{"compound": "AuBaH2", "space_group": "P21/c", "method": "r2SCAN", "5p orbital population per Ba atom (occupied states)": 6.0, "centre of gravity of the occupied Ba 5p states with respect to the top of the valence band [eV]": -12.63, "5d orbital population per Au atom (occupied states)": 9.7, "centre of gravity of the occupied Au 5d states with respect to the top of the valence band [eV]": -3.48, "1s orbital population per H atom (occupied states)": 1.5, "centre of gravity of the occupied H 1s states with respect to the top of the valence band [eV]": -2.46}
{"compound": "Sn2SrZn3", "space_group": "C2/m", "method": "r2SCAN", "Sr-4d N(E_F) per eV per Sr atom": 0.28, "Zn-3d N(E_F) per eV per Zn atom": 0.006, "Sn-5s N(E_F) per eV per Sn atom": 0.041, "Sn-5p N(E_F) per eV per Sn atom": 0.30}